Simulation summary

1. Ba2Ir2BGe2 in C2/m, neutral B-on-Ir antisite, 28-atom cell: HSE06 density of states within about 0.4 eV of the Fermi level 0.237 states/eV per atom
2. Mo<sub>4</sub>C<sub>3</sub>Si in Pmm2, B-for-C substitution (B<sub>C</sub>) (site 2 of 3), 8.33% B-doped: vdW-DF density of states within about 0.4 eV of the Fermi level 0.414 states/eV per atom
3. Ir<sub>2</sub>Si in Pnma, Ge-for-Si substitution (Ge<sub>Si</sub>), 1/8 substitution: OFR2 density of states within about 0.4 eV of the Fermi level 0.491 states/eV per atom
4. TiMoSeTe3 in P3m1, neutral Te vacancy (site 2 of 6), 36-atom cell: optB88-vdW (remark: doubtful: the cell, or its vacuum, may be too small for this result) density of states within about 0.4 eV of the Fermi level 0.373 states/eV per atom
5. RuMoTi<sub>2</sub> in P4/mmm: r2SCAN+rVV10 density of states within about 0.4 eV of the Fermi level 0.825 states/eV per atom
6. PdTa in P4/nmm, Ga-for-Pd substitution (Ga<sub>Pd</sub>), 1/16 substitution: HISS density of states within about 0.4 eV of the Fermi level 0.390 states/eV per atom
7. Pt<sub>2</sub>TiSe<sub>3</sub>Te<sub>3</sub> in P3m1, Br-for-Te substitution (Br<sub>Te</sub>) (site 3 of 3), 1/12 substitution: LDA density of states within about 0.4 eV of the Fermi level 0.534 states/eV per atom, spin polarisation near the Fermi level 12.73 %, net spin moment of the cell 1.062 μB, largest spin moment on one atom 0.245 μB
8. GaEuGe in P6<sub>3</sub>/mmc, neutral missing Eu atom (v<sub>Eu</sub>) (site 1 of 2), periodic cell with 36 atoms: PBEsol density of states within about 0.4 eV of the Fermi level 2.062 states/eV per atom, spin polarisation near the Fermi level 89.04 %, net spin moment of the cell 76.06 μB, largest spin moment on one atom 6.771 μB
9. anticotunnite Mg<sub>2</sub>Si, Al-for-Si substitution (Al<sub>Si</sub>), 1/16 substitution: HSE06 density of states within about 0.4 eV of the Fermi level 0.181 states/eV per atom
10. TiPt3Te8 in P-3m1, neutral Te vacancy (site 1 of 4), 36-atom cell: r2SCAN+D3(BJ) density of states within about 0.4 eV of the Fermi level 0.470 states/eV per atom
11. Zr4NbC5 in R-3m, neutral Zr vacancy (site 1 of 2), 30-atom cell: PBEsol density of states within about 0.4 eV of the Fermi level 0.267 states/eV per atom
12. ZrHf<sub>7</sub>C<sub>3</sub>N<sub>5</sub> in P3m1: r²SCAN density of states within about 0.4 eV of the Fermi level 0.251 states/eV per atom
13. MoSi2-type PdTi<sub>2</sub> in I4/mmm, W-for-Pd substitution (W<sub>Pd</sub>), 1/9 substitution: HSE06 density of states within about 0.4 eV of the Fermi level 0.526 states/eV per atom
14. SnAuCu in I4/mmm, Li-for-Au substitution (Li<sub>Au</sub>), 1/10 substitution: r2SCAN+D3(BJ)-ATM density of states within about 0.4 eV of the Fermi level 0.290 states/eV per atom
15. TiTa2NbC4 in P4mm: PBEsol density of states within about 0.4 eV of the Fermi level 0.316 states/eV per atom
16. InCaN in P4/nmm, neutral missing Ca atom (v<sub>Ca</sub>), periodic cell with 24 atoms: r²SCAN density of states within about 0.4 eV of the Fermi level 0.248 states/eV per atom
17. A15 Cr<sub>3</sub>Si: SCAN density of states within about 0.4 eV of the Fermi level 0.651 states/eV per atom
18. CuAu<sub>5</sub>Ag<sub>4</sub> in P2/m: optB86b-vdW density of states within about 0.4 eV of the Fermi level 0.268 states/eV per atom
19. ZnLaSi in I4<sub>1</sub>md, neutral interstitial H (H<sub>i</sub>), periodic cell with 30 atoms: r²SCAN density of states within about 0.4 eV of the Fermi level 0.512 states/eV per atom
20. Al<sub>5</sub>AuIrLa in Imm2, neutral Au-on-Ir antisite defect (Au<sub>Ir</sub>), periodic cell with 32 atoms: r²SCAN density of states within about 0.4 eV of the Fermi level 0.297 states/eV per atom
21. In<sub>2</sub>Ag<sub>5</sub>Au in Pbam, Cd-for-Ag substitution (Cd<sub>Ag</sub>) (site 3 of 3), 1/20 substitution: r²SCAN density of states within about 0.4 eV of the Fermi level 0.275 states/eV per atom
22. Sn<sub>2</sub>Ni<sub>2</sub>ScLa in C2/m, neutral missing Ni atom (v<sub>Ni</sub>), periodic cell with 24 atoms: PBEsol density of states within about 0.4 eV of the Fermi level 0.674 states/eV per atom
23. Ag<sub>2</sub>PO<sub>4</sub> in I4/mmm: mBEEF density of states within about 0.4 eV of the Fermi level 0.395 states/eV per atom
24. Al<sub>4</sub>Pd<sub>4</sub>Ca<sub>3</sub> in I-42m, Ni-for-Pd substitution (Ni<sub>Pd</sub>), 1/12 substitution: r2SCAN+rVV10 density of states within about 0.4 eV of the Fermi level 0.460 states/eV per atom